When gaseous AlClBr2 (name: dibromochloroaluminium) is calculated with binary-encounter-Bethe (BEB) theory on G0W0 levels//ωB97X-D3(BJ) (remark: this method missed its lab check), the peak total electron-impact ionization cross section is 14.1 Å².
When AlTi in P4/mmm (L1_0 structure, uniaxial strain normal to (110), lateral lattice fixed) is calculated with DFT (r2SCAN), the strain energy (at 1.2% tensile strain) is 1.5 meV/atom, the strain energy (at 3% tensile strain) is 9.1 meV/atom, the strain energy (at 6% tensile strain) is 33.5 meV/atom and the strain energy (at 9% tensile strain) is 69.7 meV/atom.
We ran LAK on r2SCAN geometries on a Zn atom (neighbours O at 1.92, 1.95, 2.05 and 2.12 Å; nearest metal Zn at 2.80 Å; 2.23 Å from the defect) at interstitial H (charge +1; as a hydroxyl; nearest metals Zn at 2.2 Å, In at 2.5 Å, Zn at 2.5 Å, In at 2.5 Å and In at 2.6 Å) in amorphous In-Ga-Zn oxide (In:Ga:Zn = 5:1:6) (remark: such values missed their lab check; a learned potential made the glass) and found that its quadrupole coupling C_Q of ⁶⁷Zn is 29.4 MHz and its field-gradient asymmetry η is 0.38.
We ran r2SCAN+rVV10//rev-vdW-DF2 on the reaction Al(CH3)3Cl* + RuCl3* → Al(CH3)2Cl* + Ru(CH3)Cl3* on Al/Ru-terminated RuAl(110) (remark: this method puts whole depositions too far uphill; the slab's lower magnetic state isn't used) and found that its reaction energy (each species adsorbed separately) is -1.76 eV.